We ran PBEsol on Cr3PtAu4 in P2/m, No. 10 and found that its incompressibility is 161 GPa. When BaGe3O4 in P-62c, No. 190 is calculated with PBEsol+D3(BJ) (remark: doubtful: it includes the strain energy of another functional's geometry), the ΔE_f is -1.77 eV/atom.